Simulation summary

At the PET-OMat-S (machine-learned potential) level, a neutral bromine vacancy defect (site 2 of 6) in PbBr₂ (lead bromide) (P3m1) (36-atom supercell, Br-rich conditions) (remark: doubtful: it includes the strain energy of another functional's geometry) shows a formation energy of 2.5 eV. According to MACE-MPA-0 (machine-learned potential), a neutral N vacancy (site 6 of 6) in In2AlN3 (P3m1) (36-atom cell, from the pure elements) has a formation energy of 3.2 eV. According to PBEsol, a neutral aluminum vacancy defect (site 3 of 3) in ordered Ga₀.₂₅Al₀.₇₅As (P1) (32-atom supercell, elemental reference states) has a formation energy of 3.9 eV. According to LDA, neutral antisite germanium on the carbon sublattice in Si₂CGe (R3m) (28-atom supercell, elemental reference states) (remark: doubtful) has a formation energy of -0.1 eV. At the LDA level, a neutral nitrogen vacancy defect (site 2 of 4) in GeSi₂N₄ (P2₁/m) (28-atom supercell, elemental reference states) shows a formation energy of 5.1 eV. According to MACE-MPA-0 (machine-learned potential), neutral antisite tin on the germanium sublattice in ordered Sn₀.₅Ge₀.₅Se₀.₅Te₀.₅ (R3m) (28-atom supercell, elemental reference states) has a formation energy of -0.3 eV. At the MACE-MPA-0 (machine-learned potential) level, a neutral Li interstitial in PbSiC2 (P3m1) (36-atom cell, from the pure elements) shows a formation energy of 0.1 eV. At the PBE level, a neutral magnesium vacancy defect in MgO (magnesium oxide) (Fm3̄m) (32-atom supercell, Mg-rich conditions) shows a formation energy of 8.2 eV. According to LDA, a neutral native germanium interstitial in zinc-blende Si₀.₅Ge₀.₅ (F4̄3m) (32-atom supercell, Si-rich conditions) (remark: doubtful: it includes the strain energy of another functional's geometry) has a formation energy of 3.3 eV. According to PET-OMat-S (machine-learned potential), a neutral gallium vacancy defect (next to 4 P) in Ga₆P₃As₂Sb (P3m1) (36-atom supercell, elemental reference states) has a formation energy of 3.6 eV. At the PBEsol level, a neutral ruthenium vacancy defect (next to 3 Ir and 9 Ru) in Ru₅Ir (R32) (24-atom supercell, Ir-rich conditions) shows a formation energy of 2.9 eV. At the SevenNet-0 (machine-learned potential) level, neutral boron at an interstitial site in gallium-I (32-atom supercell, elemental reference states) (remark: doubtful: it relaxed to a cell whose proportions differ from the given one's by over 8%) shows a formation energy of 1.8 eV. According to optB88-vdW, a neutral nitrogen vacancy defect (next to 6 In) in ordered Sc₀.₆In₀.₄N (R3̄m) (30-atom supercell, elemental reference states) (remark: doubtful: it includes the strain energy of another functional's geometry) has a formation energy of 1.7 eV. At the MACE-MPA-0 (machine-learned potential) level, a neutral vacancy in 2H-germanium (+1.2% biaxial (0001) strain, 36-atom supercell, elemental reference states) shows a formation energy of 2.1 eV. When Ge (Fd-3m) is measured, the vacancy formation energy is 2 eV (from quenched-in acceptor attributed to vacancy, quenching). According to vdW-DF-cx, a neutral Li interstitial in Sc7InN8 (C2/m) (32-atom cell, from the pure elements) (remark: doubtful: it includes the strain energy of another functional's geometry) has a formation energy of 2.7 eV. According to PBE, neutral hydrogen at an interstitial site in alpha-quartz germanium dioxide (27-atom supercell, Ge-rich conditions) (remark: doubtful: it includes the strain energy of another functional's geometry) has a formation energy of 1.4 eV. At the PBEsol level, a neutral native zinc interstitial in ordered Cd₀.₅Zn₀.₅S (P3m1) (36-atom supercell, elemental reference states) (remark: doubtful) shows a formation energy of 2.2 eV. At the r²SCAN+D3(BJ) level, a neutral tellurium vacancy defect (site 3 of 3) in HfSnTe₃S (Pm) (24-atom supercell, elemental reference states) shows a formation energy of 0.9 eV. According to SevenNet-0 (machine-learned potential), a neutral O vacancy (site 3 of 3) in Sn3GeO8 (Immm) (24-atom cell, from the pure elements) has a formation energy of 4.2 eV. According to LDA, neutral antisite indium on the arsenic sublattice (site 2 of 2) in ordered In₀.₈Al₀.₂P₀.₆As₀.₄ (Cm) (30-atom supercell, elemental reference states) (remark: doubtful: it includes the strain energy of another functional's geometry) has a formation energy of 2.1 eV. At the GFN1-xTB (tight binding) level, a neutral vacancy in Nb (niobium) (Im3̄m) (32-atom supercell, elemental reference states) shows a formation energy of 0.6 eV. As measured, Nb (bcc, Im-3m) has a vacancy formation energy of 2.6 eV (positron annihilation). At the PBE+D3(BJ) level, neutral antisite sulfur on the tellurium sublattice in NbWS₂Te₂ (P6̄m2) (24-atom supercell, elemental reference states) shows a formation energy of -1.3 eV. According to PBE, a neutral tungsten vacancy defect (site 3 of 3) in ordered WS₁.₅Te₀.₅ (Imm2) (24-atom supercell, elemental reference states) (remark: doubtful: it includes the strain energy of another functional's geometry) has a formation energy of 5.8 eV. According to rVV10, a neutral tellurium vacancy defect in ordered GeS₀.₂₅Se₀.₅Te₀.₂₅ (Pm) (32-atom supercell, elemental reference states) has a formation energy of 1.6 eV.